First-principles data

La2FeRhO6 [P21/c], start: r²SCAN
functional: spin-polarised G0W0 from r2SCAN
margin from the conduction edge up to the lowest empty d level by G0W0 from r2SCAN: 0.00 eV

Sr2BiFeO6 [C2/m, No. 12]
functional: spin-polarised G0W0 from r2SCAN
margin from the conduction edge up to the lowest empty d level by G0W0 from r2SCAN: 0.07 eV